Calculated properties

clean (001)-oriented β-Mo2N slab, etch step Cl2(g) → 2 Cl (each on 2 Mo) (Cl2 breaking its Cl-Cl bond), cell area 1.44 nm²; RPBE//r2SCAN+rVV10 (remark: not checked against measurements; its electronic state is in doubt; r2SCAN+rVV10's magnetism here may be an artefact; the surface is metastable, as it has a lower form); product energy with respect to the separated reactants: -4.49 eV
diamond-cubic Ge [Fd-3m], Mn on Ge's site, at the measured lattice, charge -2, spin 5/2, about Td symmetry, nucleus: Mn with 4 Ge at 2.45 to 2.46 Å, part of the defect and with the most spin; PBEsol on HSE06 geometries (remark: transition-metal guests' couplings missed their lab check; the orbital term is left out, and may be large); isotropic part of the manganese-55 hyperfine interaction: -29.8 MHz; uniaxial hyperfine parameter b of manganese-55 (defined by A∥ = a + 2b): 0.00 MHz
amorphous In-Ga-Zn oxide (In:Ga:Zn = 3:1:1), O atom (bonded to 1 In and 2 Ga; 3.69 Å from the defect) at interstitial H (charge +1; as a hydroxyl; nearest metals Zn at 2.4 Å, Zn at 2.4 Å, In at 2.7 Å, In at 2.9 Å and Ga at 3.0 Å); r²SCAN (remark: not checked against measurements; a learned potential made the glass; without the cell's charged background, about 0.2 eV higher per unit of positive charge; with the core hole its sign may differ); initial-state O 1s core-level binding energy shift relative to the O average in the defect-free film: 0.19 eV; initial-state contribution to the O 1s binding energy shift, referenced to the same atom with no defect present: -0.01 eV
β-Si3N4(0001) with respective NH2 and NH surface densities of 6.0 and 6.0 nm⁻², reaction N-SiH(NMe2)2* + N → N-Si(NMe2)2* + NH (hydrogen abstraction by a radical; following N-H* + SiH(NMe2)3 → N-SiH(NMe2)2* + HNMe2; the grafted Si is bonded to one NH of the surface), simulation cell of area 1.50 nm²; r2SCAN+rVV10 (remark: not checked against measurements); activation energy from the adsorbed state: 0.45 eV; relative energy of the TS (separated reactants = 0): 0.32 eV; reverse activation energy relative to the adsorbed products: 0.13 eV; overall barrier for reaction and desorption, taken as the largest uphill energy difference from any earlier to any later state: 0.56 eV
3C-SiC (F-43m) with Ti on 3.12% of the C sites (1.5×10²¹ cm⁻³), periodic array of neutral dopants, at the undoped r2SCAN lattice, site symmetry 3m, no spin-orbit coupling; LAK on r2SCAN geometries (remark: not checked against measurements); mean energy of the Ti d level in the conduction band relative to the VBM: 3.56 eV; E_min − E_VBM for the Ti d level in the conduction band: 2.84 eV; upper edge of the titanium d resonance in the conduction band with respect to the valence-band maximum: 5.19 eV; occupancy of the Ti d level in the conduction band: 0.0 %; Ti site-projected character of the CB-resonant Ti d state: 42 %
α-Al2O3 [R-3c], Si on Al's site next to interstitial O, charge 0, spin 1/2, about C1 symmetry, nucleus: Al with 7 O at 1.87 to 2.15 Å, 1.87 Å from the atom with the most spin; HSE (remark: this charge is never the stable one); ²⁷Al CQ: 2.32 MHz; ηQ: 0.30; spin density integrated over the atom's Voronoi cell: -0.007 electrons; Ns↑ − Ns↓ in the atom's PAW sphere: -0.003 electrons; PAW-sphere p spin population of the atom: -0.003 electrons
reaction 9/4 MoSi2(s) + Mo(PF3)6(g) → 11/4 MoP2(s) + 1/2 MoP(s) + 9/2 SiF4(g); optB88-vdW//rev-vdW-DF2 (remark: this method missed its lab check, putting depositions too far uphill); reaction Gibbs energy at 200 °C with all gaseous species at partial pressures of 1 bar: -17.27 eV; reaction Gibbs energy at 300 °C with all gaseous species at partial pressures of 1 bar: -17.74 eV; reaction Gibbs energy at 400 °C with all gaseous species at partial pressures of 1 bar: -18.21 eV
Ge-H bond cleavage in GeH(SiH3)2-H (SiGe cluster model) by aqueous NH2O⁻, microsolvated by 3 additional H2O, c(etchant) = 1 mol/L, direct path without an adduct; B3LYP-D4/C-PCM (remark: this method missed its lab check; ωB97M-V's barriers for Ge and SiGe are far above those from measured etch rates); ΔG(lower → upper point) at T = 25 °C using the barrier-determining pair from ωB97M-V: 129.0 kJ mol⁻¹